Calculated properties

the silver copper vanadium oxide AgCu$_3$V$_4$O$_{12}$ (space group Im$\bar{3}$) was studied in r²SCAN+U, where its largest atomic magnetic moment equals 0.70 Bohr magnetons, its μ_0M_s equals 0.00 T and its abs(P(E$_F$)) equals 100 %. The (011) surface plane of molybdenum fluoride MoF$_6$ (space group Pnma) was studied in r²SCAN+rVV10, where its E$_{surf}$ equals 0.1 J/m². Within r²SCAN with independent particles and G0W0's gap, the thorium tantalum oxide ThTa$_2$O$_7$ (space group C2/m) (gap: G0W0, wavelength: 589, thickness: 500) is found to have a variation of the optical absorption onset with polarisation of 0.39 eV, an α at λ = 589 nm of 0.00 per μm, a photovoltaic efficiency limit for an absorber thickness of 500 nm of 0.0 %, a high-frequency dielectric constant ε$_∞$ in the independent-particle approximation of 4.47 and an Abbe no. of 38.9. FeSeO$_4$ (space group Cmcm) was studied in DFT-HSE06, where its highest zone-centre vibrational wavenumber from HSE06, excluding the LO shift equals 953 cm⁻¹, its dS/dΩ of the strongest Raman line with ω > 50 cm⁻¹ (HSE06) equals 454.8 10⁻⁹ per cm and steradian, its HSE06-calculated total Raman efficiency S$_{tot}$ for shifts above 50 cm⁻¹ without LO lines equals 1194.9 10⁻⁹ per cm and steradian and its area of the dominant Raman line normalised to that of the whole spectrum, from the HSE06 hybrid functional equals 38 %.